DFT results

Formula; Symmetry; Functional; Remark; E_mix (ref. PdSeO₃ and PtSeO₃, both P21/m) [meV atom⁻¹]
PtPdSe₂O₆; P1̄; LDA; doubtful: it includes the strain energy of another functional's geometry; -0.479